Computed values

Formula  Space group  System  Functional  DOS within ~0.4 eV of EF [states/eV per atom]
monoclinic GeSi2C2Sn  No. 8  Ga-on-Si substitution (Ga_Si), 1 of 10 replaced  r2SCAN+D3(BJ)-ATM  0.133
orthorhombic TaTiSi2  No. 71  Sb-on-Si substitution (Sb_Si), +1% biaxial strain in the (010) plane (indexed on the ordered cell), 1 in 16  PBEsol  0.524